According to HSE06 on r2SCAN+rVV10 geometries, an unsupported (011) nanosheet comprising 6 cationic layers of m-ZrO2 (P21/c) (no adsorbates) (remark: not checked against measurements; the k-mesh can miss a band edge) has an electron affinity (from the bulk band edge, mean of both faces) of 1.70 eV.

At the rev-vdW-DF2 level, the reaction 2 Ru(CO)5(g) + Si3H8(g) → Ru2Si3(s) + 10 CO(g) + 4 H2(g) (remark: this method missed its lab check, putting depositions too far uphill) shows an electronic reaction energy of 3.07 eV, a reaction free energy with each gas at 1 bar (200 °C) of -4.20 eV, a reaction free energy with each gas at 1 bar (300 °C) of -5.57 eV and a reaction free energy with each gas at 1 bar (400 °C) of -6.93 eV.